formula	symmetry	theory	remark	result
Sr4CaZn	#123	r²SCAN	-	elastic constant C33 27.13 GPa; elastic constant C44 9.66 GPa; Poisson's ratio (Hill average) 0.248; longitudinal speed of sound in a polycrystal 3.199 km/s; transverse speed of sound in a polycrystal 1.852 km/s; elastic Debye temperature 172.7 K
ScHfZn2	#225	PET-OMAD-S (machine-learned potential)	without LO-TO splitting	highest zone-center phonon 231 cm-1